{"compound": "CoNi4Sc", "space_group": "F-43m", "method": "SevenNet-l3i5 (machine-learned potential)", "formation energy [eV/atom]": -0.3}